Simulation summary

compound & symmetry & system & theory & remark & result \\
\hline
anatase-type ZrO$_{2}$ & - & Nb-for-Zr substitution, 1 in 10 & vdW-DF-C09 & doubtful: the moment doesn't fit the electron count, so bands are partly filled on this k-mesh & net spin magnetization integrated over the cell 0.873 μB; largest atomic spin magnetic moment 0.514 μB \\
ordered InP$_{0.5}$As$_{0.5}$(11$\bar{2}$0) slab & #156 & 10.7 Å film & HSE03 & - & valence band maximum below the vacuum level 5.42 eV \\
Nb$_{4}$CN$_{4}$ & #87 & - & PET-OMAD-S (machine-learned potential) & - & formation energy from the elements -0.99 eV/atom \\
ordered PbTe$_{0.5}$S$_{0.25}$Se$_{0.25}$ & #47 & - & DFT-r2SCAN & doubtful & electron effective mass m* 0.17 m_e \\
TaNbCN & #44 & - & PET-MAD-S 1.6 (machine-learned potential) & - & B$_{0}$ 259 GPa \\
ThCr2Si2-type BaPd$_{2}$As$_{2}$(100) slab & - & 8.9 Å film & DFT-PBEsol & - & ⟨d$_{NN}$⟩ 2.631 angstrom; geometric slab thickness excluding atomic radii 6.999 angstrom; shortest interatomic contact 2.485 angstrom \\
WMo2CrN4 & P-3m1 & - & DFT-PBE & - & unit-cell edge length a 2.838 angstrom; c-axis length 11.13 angstrom \\
Al2CS & P3m1 & (11-20) surface, 8.6 Å film & HSE06@PBE & - & electron affinity 3.02 eV \\
In$_{3}$PAs$_{2}$(11$\bar{2}$0) slab & #156 & 8.5 Å film & DFT-PBEsol & - & valence band maximum below the vacuum level 5.01 eV \\
gamma-TiAl(110) slab & #123 & 5.9 Å film & DFT-PBEsol & - & workfunction 4.12 eV \\
Li2PdO2 & Immm & neutral O interstitial, 45-atom cell & DFT-PBE & - & greatest distance moved by any host atom 0.357 angstrom \\
O3-type NaCrS$_{2}$ & - & - & DFT-r2SCAN & - & computed widest band gap in the vicinity of the Fermi level 1.685 eV; computed HOMO-LUMO gap 1.685 eV \\
ZrN & #164 & O-for-N substitution, 1 in 18 & DFT-PBEsol & - & unit-cell edge length a 3.157 angstrom; c-axis length 5.675 angstrom; mean dopant–neighbour distance over the 6 closest atoms 2.348 angstrom; per-atom volume change ΔV/V$_{0}$ -0.119 % \\
Cu2SO & - & sheet & PBE+D2 & - & workfunction 5.03 eV \\
Y$_{2}$O$_{3}$ & - & film, in (0001) orientation,, about 10 Å thick & HSE06@PBE & - & electron affinity 0.99 eV \\
SnGe4CSi14 & P1 & - & DFT-PBE & - & reciprocal of the direction-averaged inverse hole effective mass 0.212 m_e; Voigt–Reuss–Hill shear modulus 60.19 GPa; VRH-averaged elastic modulus E 145.6 GPa; maximum zone-centre vibrational frequency of the computational cell 604.7 cm-1; energy of mixing ΔE$_{mix}$ (reference states: Ge$_{2}$CSi$_{7}$ and SnGe$_{2}$Si$_{7}$, both in space group P1) 6.106 meV atom⁻¹; Poisson's ratio (Hill) 0.210 \\
NiCu$_{2}$Al$_{3}$ & #10 & Fe-for-Ni substitution, 1 in 4 & DFT-PBE & - & electronic DOS in a window of about ±0.4 eV centered on the Fermi energy 0.287 states/eV per atom \\
PbBiFeZrO$_{6}$ & #44 & - & DFT-r2SCAN & - & largest atomic spin magnetic moment 4.051 μB \\
RuRh$_{2}$Co$_{2}$(110) slab & #139 & 5.6 Å film & DFT-PBEsol & - & electronic DOS in a window of about ±0.2 eV centered on the Fermi energy 1.492 states/eV per atom; spin polarization near the Fermi level -23.55 %; largest atomic spin magnetic moment 1.876 μB \\
B2 PdCu & #221 & Ag-for-Cu substitution, 1 in 16 & DFT-PBE & - & electronic DOS in a window of about ±0.4 eV centered on the Fermi energy 0.628 states/eV per atom \\
MoSeTe & #187 & In-for-Mo substitution (next to 6 Te), 1 in 8 & rev-vdW-DF2 & doubtful & energy of substitution 2.52 eV \\
HfZrTi4N6 & C2/m & - & DFT-r2SCAN & - & electronic DOS in a window of about ±0.4 eV centered on the Fermi energy 0.376 states/eV per atom \\
Ta2VC3 & Immm & (001) surface, 4.7 Å film & DFT-r2SCAN & - & electronic DOS in a window of about ±0.2 eV centered on the Fermi energy 0.690 states/eV per atom \\
α-Ga$_{2}$O$_{3}$(0001) slab & #167 & 9.0 Å film & PBE0@PBE & - & valence band maximum below the vacuum level 8.63 eV \\